r2SCAN+rVV10 gives Sc4O (Pm-3m, No. 221) a density of states within about 0.4 eV of the Fermi level of 1.370 states/eV per atom.

DFT-HSE06 gives palladium replacing gold in Ba2AuAg3Sn4 (P-4m2, No. 115) (site fraction 1/4) a density of states within about 0.4 eV of the Fermi level of 0.416 states/eV per atom.